With MACE-MPA-0 (machine-learned potential), we obtain for InO6Sc3Y2 in C2/m, no. 12 a highest Γ-point phonon frequency of the simulation cell of 546.3 1/cm and an alloy formation enthalpy from the R-3m parent compounds YScO2 and InScO2 of -2.512 meV per atom. Calculations on 2H-AlAuO2 with PBEsol yield a highest Γ-point phonon frequency of the simulation cell of 772.6 1/cm. With r2SCAN, we obtain for Cs2Rb2OIBr in I4mm a highest Γ-point phonon frequency of the simulation cell of 240.4 1/cm and an alloy formation enthalpy from the I4/mmm parent compounds Cs2Rb2OBr2 and Cs2Rb2OI2 of 3.143 meV per atom. Calculations on Cs2Rb2HFBr2 in P2/m with r2SCAN yield a highest Γ-point phonon frequency of the simulation cell of 599.1 1/cm. Calculations on potassium aluminate in I-42d, no. 122 with r2SCAN yield a highest Γ-point phonon frequency of the simulation cell of 862.7 1/cm. Calculations on MgBeSe2 in P-4m2 with PBEsol yield a highest Γ-point phonon frequency of the simulation cell of 508.8 1/cm. Calculations on F2Ra2Se in I4/mmm, no. 139 with HSE06 yield a highest Γ-point phonon frequency of the simulation cell of 280.3 1/cm. Calculations on Ag4S2SeSn2Te3 in P1, no. 1 with r2SCAN yield a highest Γ-point phonon frequency of the simulation cell of 282.7 1/cm and an alloy formation enthalpy from the Cmc21 parent compounds Ag2SnSSe2 and Ag2SnSTe2 of 2.227 meV per atom.